Computed values

r2SCAN+rVV10 gives W2Te3Se3 (No. 2) an average nearest-neighbor distance around Se (CN = 2) of 2.626 Å.